tetragonal Cd1 Cu2 S4 Si1 [I-42m], Bi substituting for Cd, substituted fraction x = 1/5 | r2SCAN | net spin moment of the cell 1 μB | largest spin moment on one atom 0.318 μB
Ga3AlP4 [P-1], neutral P interstitial, 32-atom cell | B3PW91 | net spin moment of the cell 1 μB | largest spin moment on one atom 0.223 μB
monoclinic Co1 O6 Pb2 W1 [C2/m], vanadium substituting for W, substituted fraction x = 1/4 | r2SCAN (remark: not the ground state) | net spin moment of the cell 13 μB | largest spin moment on one atom 2.795 μB
ZnMnSiO5 [P-1], Ta substituting for Mn (site 1 of 2), 1 in 4 | PBEsol (remark: not the ground state) | net spin moment of the cell 10 μB | largest spin moment on one atom 2.908 μB
monoclinic K1 Li1 O2 Zn1 [C2/m], Fe substituting for Zn, substituted fraction x = 1/6 | MGGAC | net spin moment of the cell 3.997 μB | largest spin moment on one atom 3.530 μB
monoclinic Hg1 S3 Te1 Zn3 [Cm], neutral Hg vacancy defect, 32-atom host supercell | LDA (remark: doubtful) | net spin moment of the cell 0.426 μB | largest spin moment on one atom 0.111 μB
Bi2 F8 Ni1, neutral F vacancy defect (next to 1 Ni) in a sheet, 33-atom host supercell | r²SCAN+rVV10 | net spin moment of the cell 5 μB | largest spin moment on one atom 1.748 μB
CdSiP2 [I-42d], Ti substituting for Cd, 1 in 10 | LDA | net spin moment of the cell 2 μB | largest spin moment on one atom 1.686 μB
rhombohedral Al1 Cd3 In1 O6 [R3m], neutral Cd vacancy defect (site 3 of 3), 33-atom host supercell | LDA (remark: doubtful: the moment doesn't fit the electron count, so bands are partly filled on this k-mesh) | net spin moment of the cell 1.756 μB | largest spin moment on one atom 0.333 μB
chalcopyrite-type ZnSnSb2, Mn substituting for Sn, with 25% manganese | LDA (remark: doubtful: the moment doesn't fit the electron count, so bands are partly filled on this k-mesh) | net spin moment of the cell 3.57 μB | largest spin moment on one atom 3.937 μB
tetragonal Al5 P1 Sb4 [I-4], neutral P vacancy defect, 40-atom host supercell | TASK | net spin moment of the cell 0.986 μB | largest spin moment on one atom 0.059 μB
orthorhombic As1 Bi1 Mg2 O6 [Cmcm], Cl substituting for O (4-fold site), substituted fraction x = 1/24 | r2SCAN (remark: doubtful: the moment doesn't fit the electron count, so bands are partly filled on this k-mesh) | net spin moment of the cell 0.630 μB | largest spin moment on one atom 0.042 μB
rhombohedral Ba3 O9 W2 [R-3m], Cs substituting for Ba (site 2 of 2), substituted fraction x = 1/6 | PBEsol | net spin moment of the cell 1 μB | largest spin moment on one atom 0.132 μB
triclinic Cu1 O14 S2 Te2 Y2 [P-1], Se substituting for S, substituted fraction x = 1/6 | r2SCAN (remark: doubtful: two programs disagree under PBEsol) | net spin moment of the cell 3 μB
orthorhombic Ge1 K1 Rb1 Zn1 [Amm2], Ba substituting for K, substituted fraction x = 1/8 | PBEsol (remark: doubtful) | net spin moment of the cell 0.250 μB | largest spin moment on one atom 0.020 μB
rhombohedral Ca1 Ni4 O8 [R-3m], Ag substituting for Ni (site 1 of 2), substituted fraction x = 1/8 | HSE06 | net spin moment of the cell 3 μB | largest spin moment on one atom 1.732 μB
tetragonal N1 V1 [I4_1md], Pb substituting for vanadium, substituted fraction x = 1/18 | r²SCAN-L | net spin moment of the cell 0.903 μB | largest spin moment on one atom 0.378 μB
ilmenite-type LiNbO3 [R-3], Sn substituting for Li, substituted fraction x = 1/8 | r2SCAN | net spin moment of the cell 1 μB | largest spin moment on one atom 0.340 μB
tetragonal Ni1 Pd2 [I4/mmm], neutral Pd vacancy defect, 27-atom host supercell | r2SCAN | net spin moment of the cell 14.67 μB
orthorhombic Be1 H2 O2 [P2_12_12_1], Au substituting for Be, substituted fraction x = 1/8 | PBEsol+D3(BJ) | net spin moment of the cell 1 μB | largest spin moment on one atom 0.433 μB
SrWO4 [C2/c], Au substituting for W, 1 in 4 | r2SCAN | net spin moment of the cell 3 μB | largest spin moment on one atom 0.594 μB
ScGaAl4N6 [P3m1], neutral Al vacancy (site 4 of 4), 36-atom cell | TASK | net spin moment of the cell 3 μB | largest spin moment on one atom 0.545 μB
triclinic CuWO4, Re substituting for Cu, substituted fraction x = 1/4 | AK13 (remark: not the ground state) | net spin moment of the cell 4 μB | largest spin moment on one atom 2.614 μB
tetragonal Cl1 Fe1 O4 W1 [P4/nmm], neutral Cl interstitial, 28-atom host supercell | optB88-vdW (remark: not the ground state) | net spin moment of the cell 19 μB | largest spin moment on one atom 3.920 μB